DFT results

formula & symmetry & theory & computed least direct gap [eV] \\
\hline
Na2PtTe2 & Immm & HSE06 & 1.65 \\